According to r2SCAN-L, zinc blende BSb has a heat of formation of 0.3 eV per atom.

According to HSE, CaB4O7 in No. 14 has a heat of formation of -2.7 eV per atom. When it is measured, the formation enthalpy is -798.8 kcal/mol (single crystal, 298 K).